Computed values

| crystal | symmetry | case | method | result |
|---|---|---|---|---|
| B2AsP | P-4m2 | (112) surface | r2SCAN+rVV10 | ionization potential (IP) 5.55 eV |
| GaIn3Se3 | Pnnm | - | DFT-HSE06 | theoretical lowest direct bandgap 1.04 eV; theoretical band gap including spin-orbit coupling 1.02 eV; mass density 5.58 g cm⁻³; decomposition energy (negative if stable) 45 meV/atom |
| B3Se2S | P-3m1 | interstitial H | the study of a defect (r2SCAN+rVV10, against HSE06's band edges) | defect formation energy E_f (EF at midgap, most favorable chemical potentials) 2.41 eV |
| PbSeO4 | I41/amd | (101) surface | r2SCAN+rVV10 | surface energy γ 0.41 J m⁻² |